Calculated properties

Q: What does PET-OMAD-S (machine-learned potential) give for AgCu2Al (F-43m) (at 3 GPa)?
A: The atomic volume is 13 A^3/atom.

Q: What does GGA-PBE give for YNbO4 (P-4m2)?
A: The hole effective mass (harmonic mean over directions) is 1.387 m0.